Computed values

compound; symmetry; case; theory; remark; overall reaction energy per atom removed [eV]
bulk BaF2; Fm-3m; etch reaction BaF2(s) + HNMe2(g) → BaF(NMe2)(g) + HF(g); RPBE//r2SCAN+rVV10; only r2SCAN+rVV10 has a lab check's verdict; 4.48
fluorinated (-111) facet of m-ZrO₂ carrying 18.0 F per square nanometre; -; "reaction Zr* + 4 F* + 3 Zn(C2H5)2(g) → Zr vacancy + ZrF(C2H5)3(g) + 3 ZnF(C2H5)(g) at a top Zr atom (originally bonded to 6 F; already out on the surface, 6.4 Å from its lattice site), rebuilt surface geometry, in-plane cell area 1.33 nm²"; r2SCAN+rVV10; "this method missed its lab check on which materials etch; the last uptake includes an O atom's return to its site; the surface has many rebuilt forms, and lower ones may exist; the surface is metastable, as it has a lower form"; 6.17
α-AlF₃(01-12), six-coordinated site; -; reaction Al* + 3 F* + H(Me2amd)(g) → Al vacancy + AlF2(Me2amd)(g) + HF(g) (Me2amd = N,N'-dimethylacetamidinate) at a top Al atom (originally bonded to 6 F), 1.92 nm² supercell; ωB97M-V//r2SCAN+rVV10; r2SCAN+rVV10 missed its lab check on which materials etch; 5.13
crystalline MgF₂; P42/mnm; etch reaction MgF2(s) + 2 CH3CN(g) → MgF2(CH3CN)2(g); RPBE//r2SCAN+rVV10; only r2SCAN+rVV10 has a lab check's verdict; 1.65
HfF₄(100) with an extra HfF₄ formula unit; -; reaction Hf* + 4 F* + 3 H(Me2amd)(g) → HfF(Me2amd)3(g) + 3 HF(g) (Me2amd = N,N'-dimethylacetamidinate) at the added Hf atom (originally bonded to 6 F), 1.52 nm² supercell; rev-vdW-DF2//r2SCAN+rVV10; r2SCAN+rVV10 missed its lab check on which materials etch; 2.70
SnF₄ (001) surface; -; reaction Sn* + 4 F* + 2 SiI4(g) → Sn vacancy + SnF2I2(g) + 2 SiFI3(g) at a top Sn atom (originally bonded to 6 F), 1.65 nm² supercell; r2SCAN+rVV10; this method missed its lab check on which materials etch; 2.03
fluorinated bixbyite Y2O3(111), with 3.1 F per nm²; -; reaction Y* + 3 F* + 3 SiH4(g) → Y vacancy + YH3(g) + 3 SiH3F(g) at a top Y atom (originally bonded to 3 O and 3 F), 1.94 nm² cell; r2SCAN+rVV10; this method missed its lab check on which materials etch; 12.73
ScF₃(100) surface at its five-coordinated site; -; reaction Sc* + 3 F* + 3 NH3(g) → Sc vacancy + Sc(NH2)3(g) + 3 HF(g) at a top Sc atom (originally bonded to 5 F), 1.62 nm² supercell; rev-vdW-DF2//r2SCAN+rVV10; "r2SCAN+rVV10 missed its lab check on which materials etch; includes a rearrangement of the surface; the vacancy's form may be peculiar to r2SCAN+rVV10"; 9.10